Computed values

[r2SCAN with semicore states] melt-quenched amorphous InGaZnO4 (quench rate 3 K/ps), O atom (bonded to 1 In and 3 Zn at 1.99 to 2.13 Å), undefected host, quenched structure no. 7 (remark: such values missed their lab check; a learned potential made the glass): C_Q(¹⁷O) = 2.47 MHz
[HSE06 on r2SCAN geometries] amorphous oxide with a metal composition of In:Ga:Zn = 1:3:6, O atom (bonded to 1 In, 1 Ga and 1 Zn; 2.66 Å from the defect) at interstitial H (charge +1; as a hydroxyl; nearest metals Ga at 2.4 Å, In at 2.6 Å, In at 2.6 Å, Zn at 2.7 Å and Zn at 2.9 Å) (remark: such values missed their lab check; a learned potential made the glass): C_Q(¹⁷O) = 5.30 MHz
[LAK on r2SCAN geometries] amorphous oxide with a metal composition of In:Ga:Zn = 1:3:2, O atom (bonded to 1 Ga and 2 Zn; 3.36 Å from the defect) at interstitial H (charge -1; as a hydroxyl; nearest metals Zn at 2.4 Å, Zn at 2.5 Å, Ga at 2.5 Å, Zn at 2.8 Å and In at 3.1 Å) (remark: such values missed their lab check; a learned potential made the glass; metals trap two of the electrons, and in HSE06 such forms are almost never as stable as charge +1; includes a lasting rearrangement of the glass): C_Q(¹⁷O) = 3.12 MHz
[HSE06 on r2SCAN geometries] amorphous oxide with a metal composition of In:Ga:Zn = 2:1:1, O atom (bonded to 3 In and 1 Zn; 3.24 Å from the defect) at an O vacancy (charge 0; the missing O was bonded to 2 In, 1 Ga and 1 Zn; nearest metals Ga at 1.7 Å, In at 2.0 Å, In at 2.2 Å, Zn at 2.2 Å and Zn at 3.1 Å) (remark: such values missed their lab check; a learned potential made the glass; it may ionize in a larger cell): C_Q(¹⁷O) = 1.93 MHz